{"compound": "Co1 Ti1 Zn2", "space_group": "P21/m", "method": "DFT (r2SCAN)", "net magnetic moment [μB per atom]": 0.00}
{"compound": "Co4 La1 Sn6", "space_group": "I-42m", "method": "DFT (r2SCAN)", "net magnetic moment [μB per atom]": 0.19}
{"compound": "Ba2 Ce1 Na1 Se4", "space_group": "P2/m", "method": "r2SCAN+rVV10", "net magnetic moment [μB per atom]": 0.12}
{"compound": "Au1 Fe1 Pd4", "space_group": "Pmmm", "method": "DFT (r2SCAN)", "net magnetic moment [μB per atom]": 0.71}
{"compound": "I1 S1 V1", "space_group": "P21/m", "method": "r2SCAN+rVV10", "net magnetic moment [μB per atom]": 0.67}
{"compound": "Co8 Pd1", "space_group": "I4/mmm", "method": "DFT (r2SCAN)", "net magnetic moment [μB per atom]": 1.70}
{"compound": "C10H10Cl2CuN2", "space_group": "P21/c", "method": "r2SCAN+rVV10", "net magnetic moment [μB per atom]": 0.00}
{"compound": "Au1 Ge1 La2", "space_group": "Fm-3m", "method": "DFT (r2SCAN)", "net magnetic moment [μB per atom]": 0.22}
{"compound": "Cl12 K4 Mn3 Sn1", "space_group": "Im-3m", "method": "r2SCAN+U+rVV10", "net magnetic moment [μB per atom]": 0.00}
{"compound": "Pd1 Ti3 Zn4", "space_group": "P4/mmm", "method": "DFT (r2SCAN)", "net magnetic moment [μB per atom]": 0.00}
{"compound": "Mn3Fe(PO4)4", "space_group": "Cm", "method": "r2SCAN+U", "net magnetic moment [μB per atom]": 0.00}
{"compound": "Ge1 La3 Sn1", "space_group": "Fmmm", "method": "DFT (r2SCAN)", "net magnetic moment [μB per atom]": 0.00}
{"compound": "C1 Fe1 Mn2 Ta1", "space_group": "P4/mmm", "method": "DFT (r2SCAN)", "net magnetic moment [μB per atom]": 0.06}
{"compound": "Ca2 Ni9 Y1", "space_group": "R-3m", "method": "DFT (r2SCAN)", "net magnetic moment [μB per atom]": 0.21}
{"compound": "Cu3Co3Te8", "space_group": "R-3m", "method": "DFT (r2SCAN)", "net magnetic moment [μB per atom]": 0.00}
{"compound": "P2 Ti1 V1", "space_group": "P-3m1", "method": "DFT (r2SCAN)", "net magnetic moment [μB per atom]": 0.00}
{"compound": "Cr1 S4 Te1", "space_group": "P2/m", "method": "r2SCAN+rVV10", "net magnetic moment [μB per atom]": 0.00}
{"compound": "Bi5FeTi3O15", "space_group": "Cm", "method": "r2SCAN+U", "net magnetic moment [μB per atom]": 0.00}
{"compound": "C1 Pu3 Sb1", "space_group": "Pm-3m", "method": "DFT (r2SCAN)", "net magnetic moment [μB per atom]": 3.35}
{"compound": "Mg1 Y3 Zn2", "space_group": "P4/mmm", "method": "DFT (r2SCAN)", "net magnetic moment [μB per atom]": 0.04}
{"compound": "Ge1 Ni2 Rh1", "space_group": "Fmmm", "method": "DFT (r2SCAN)", "net magnetic moment [μB per atom]": 0.26}
{"compound": "P1 Pd1 Ti1", "space_group": "Pnma", "method": "DFT (r2SCAN)", "net magnetic moment [μB per atom]": 0.27}
{"compound": "Ce2 O4 Pu1 Se1", "space_group": "P4/mmm", "method": "r2SCAN+U", "net magnetic moment [μB per atom]": 0.00}
{"compound": "Fe4 P12 U1", "space_group": "Im-3", "method": "DFT (r2SCAN)", "net magnetic moment [μB per atom]": 0.12, "measured": "saturation moment per atom 0.0765 μB (filled skutterudite, single crystal, 1.3 K, in fields above 10 T, pulsed-field magnetization)"}
{"compound": "F9 Mn2 O2", "space_group": "C2/c", "method": "r2SCAN+U+rVV10", "net magnetic moment [μB per atom]": 0.00}
{"compound": "Ni3Cu4Au2", "space_group": "C2/m", "method": "DFT (r2SCAN)", "net magnetic moment [μB per atom]": 0.07}
{"compound": "Cl6 Cr1 K1 Sr1", "space_group": "P-31c", "method": "r2SCAN+U+rVV10", "net magnetic moment [μB per atom]": 0.33}
{"compound": "In1 K3 Np2 O9", "space_group": "P-3m1", "method": "r2SCAN+U", "net magnetic moment [μB per atom]": 0.00}
{"compound": "LiGdTe2", "space_group": "R-3m", "method": "r2SCAN+rVV10", "net magnetic moment [μB per atom]": 0.00}
{"compound": "Co1 Ge1 Sr1", "space_group": "Pnma", "method": "DFT (r2SCAN)", "net magnetic moment [μB per atom]": 0.00}
{"compound": "Ca3 Ga1 O1", "space_group": "Pm-3m", "method": "DFT (r2SCAN)", "net magnetic moment [μB per atom]": 0.00}
{"compound": "Fe4 N1 Zn1", "space_group": "C2/c", "method": "DFT (r2SCAN)", "net magnetic moment [μB per atom]": 1.70}